dried amorphous SiO2 substrate with exposed, strained silicon sites and 1.4 × 10¹⁴ free OH groups per cm², C atom (in C2H5; bonded to 3 H and C) of reacted GaEt3 (split into C4H10Ga (on O) and C2H5 (on Si)), θ = 0.69 nm⁻² by r2SCAN on r2SCAN+rVV10 geometries (remark: one small patch, and a learned potential made the glass; the surface is metastable, as it has a lower form; other products may be lower) -> Bader charge of C (ground state) 0.07 e, Bader charge of C (with the core hole, counting its charge) -1.08 e, adsorbate's gain of Bader electrons with the core hole (which overstates the charge transfer) 0.12
adsorbed Cu monomer on two Cu monolayers grown pseudomorphically on Ir(111) by r2SCAN+rVV10 (remark: this method missed its lab check on metal adatoms; the added element's arrangement is assumed) -> adsorption energy from the free atom (negative if bound) -3.176 eV
amorphous InGaZnO4 surface with OH at an areal density of 6.9 nm⁻², Si atom (bonded to 3 Cl and Si, and to 2 O of the surface) of intact adsorbed Si2Cl6, θ = 0.86 nm⁻² by r2SCAN ΔSCF on r2SCAN+rVV10 geometries (remark: its lab check passed, but had no case like this; one small patch, and a learned potential made the glass; the surface is metastable, as it has a lower form; at best metastable, as a reacted form is lower; a bond of the surface opens) -> core-level Si 2p3/2 binding energy (from the vacuum level of the adsorbate-free surface, calibrated to one measured line) 107.42 eV
gas-phase reaction [Ge(OMe)2]2 → 2 Ge(OMe)2 by r2SCAN-D4//PBE0-D3(BJ) (remark: not checked against measurements) -> dissociation enthalpy at 298 K 103.3 kJ/mol
a-HfO2 slab with 6.7 surface OH per nm², AsH3 adsorbed, A = 1.19 nm² per cell by r2SCAN+rVV10 (remark: one patch of a glass that a learned potential made) -> change in the cell's dipole moment on adsorption (positive if its positive end points outward) 0.08 e Å, zero-point correction to the adsorption energy 0.04 eV, harmonic entropy of adsorption (250 °C, 1 bar) -125 J/(mol K)
wurtzite Ga0.75Sc0.25N containing 16.7 at.% lanthanum relative to total cations, zero external stress, single Ga28Sc12La8N48 SQS cell, concerted ferroelectric switching via layered hexagonal geometry by r2SCAN (remark: the same calculation in r2SCAN+rVV10 missed its lab check; real films switch at far lower fields) -> intrinsic coercive field from the path's steepest slope (forward) 20.1 MV/cm, intrinsic coercive field from the path's steepest slope (backward) 22.4 MV/cm
tantalum mononitride (TaN) [P-6m2, no. 187], freestanding 1.78 nm thick membrane with (10-10) surface orientation, made, Ta-terminated upper face, dissimilar lower face, 14 atomic layers, I ∥ [0001] at 300 K by PBEsol on rescaled r2SCAN geometries (remark: not checked against measurements) -> ballistic conductance per width 7.19 G₀/nm, ballistic conductance per cross-sectional area 0.314 ×10¹⁵ S/m², ratio to the bulk's ballistic conductance per area 9.84, ratio to the bulk's conductivity (at the same constant relaxation time) 8.85
second TS in the aqueous Si-O bond-breaking reaction between HF and the Si(OSiH3)F2-OSiH3 cluster model of SiO2, 4 further explicit waters, etchant at 1 mol/L, associative path; at this point: Si-O forms by B3LYP-D4/C-PCM -> Si-O distance (bond to the leaving group) 1.677 Å, magnitude of the imaginary frequency 74 cm-1, Si-O distance (forming bond) 2.814 Å, angle between the forming bond and the bond to the leaving group 177 degrees
Zr2Ni12P7 [P-6], r2SCAN structure by HSE06 -> ballistic conductance per area (across the (0001) plane) 0.273 ×10¹⁵ S/m², ballistic conductance per area (across the (10-10) plane) 0.149 ×10¹⁵ S/m², ballistic conductance per area (across the (11-20) plane) 0.148 ×10¹⁵ S/m², ballistic conductance per area (across the (10-11) plane) 0.260 ×10¹⁵ S/m²
hydroxylated monoclinic ZrO2(-111), with 4.5 bridging OH per nm², surface Zr atom (bonded to 7 O; 1.6 Å below the adsorbate-free surface's top heavy atom) beside reacted H2S (split into SH (on Zr) and H (on O)), coverage 0.75 per nm² by r2SCAN ΔSCF on r2SCAN+rVV10 geometries (remark: its lab check passed, but had no case like this; its calibration, in a metal, may not carry over; other products may be lower; less sure for a transition metal in a compound) -> core-level Zr 3d5/2 binding energy (from the vacuum level of the adsorbate-free surface, calibrated to one measured line) 185.89 eV
bare Mo(110), inhibitor layer of benzotriazole (bound by benzotriazole → C6H5N3*), 1.54 nm² cell, 0.7 molecules per nm² by r2SCAN+rVV10 (remark: sensitive to the site) -> mean length of the C-Mo bonds to the surface 2.46 Å, mean length of the N-Mo bonds to the surface 2.13 Å, mean Bader charge of a molecule's largest adsorbed fragment -2.49 e, change in the cell's dipole moment from the uninhibited surface (positive if its positive end points outward) 0.42 e Å
gaseous Rh(hfac)(C2H4)2, name: bis(ethylene)(hexafluoroacetylacetonato)rhodium by binary-encounter-Bethe (BEB) theory on Hartree-Fock orbitals with an ωB97M-V threshold (remark: not checked against measurements; Hartree-Fock's electronic state may differ from DFT's) -> peak total electron-impact ionization cross section 30.0 Å², electron energy at the peak of the ionization cross section 96 eV
an isolated pair of neutral V and Nb atoms, lowest electronic state found, relative to the separate atoms by scalar-relativistic ωB97M-V (remark: not checked against measurements) -> interaction energy (0.25 Å apart) 9755.9 eV, interaction energy (0.3 Å apart) 6491.4 eV, interaction energy (0.35 Å apart) 4348.8 eV, interaction energy (0.4 Å apart) 3009.2 eV, interaction energy (0.45 Å apart) 2160.1 eV, interaction energy (0.5 Å apart) 1586.1 eV
combined attack of HF and H3O⁺ on a Si(NH2)3-N(CH3)SiH3 cluster representing SiCN with Si–N bond rupture in aqueous medium, associative route in 1 M pre-associated etchant with 3 extra explicit solvent waters by r2SCAN-D4/SMD//B3LYP-D4 (remark: this method missed its lab check; the change with temperature is unreliable; probably overstates the barrier, as another protonated group would leave first; a lower path may exist; ωB97M-V's Si-N barriers are far below those from measured etch rates) -> log10 of the Eyring rate per bond in s⁻¹ (80 °C, 1 mol/L of preassociated etchant) 6.6
a-In-Ga-O (cation ratio In:Ga = 1:5), O atom (neighbours Ga at 1.98 Å (which has 4 O), Ga at 2.09 Å (4 O), In at 2.14 Å (6 O), In at 2.28 Å (5 O); 2.52 Å from the defect) at an O vacancy holding two H (charge 0; as two H on metals; the missing O was bonded to 1 In and 3 Ga; nearest metals Ga at 2.1 Å, Ga at 2.1 Å, In at 2.3 Å, Ga at 2.8 Å and In at 3.5 Å) by LAK on r2SCAN geometries (remark: such values missed their lab check; a learned potential made the glass) -> quadrupole coupling C_Q of ¹⁷O -1.92 MHz, field-gradient asymmetry η 0.73
Ru(EtCp)2 adsorbed on hydroxylated rutile SnO2(110), with 4.7 terminal OH and 4.7 bridging OH per nm², undissociated, 0.78 molecules/nm² by r2SCAN+rVV10 (remark: not checked against measurements; the gap nearly closes, so it's sensitive to the cell and method; depends on the slab's thickness) -> adsorption energy (negative if bound) -0.85 eV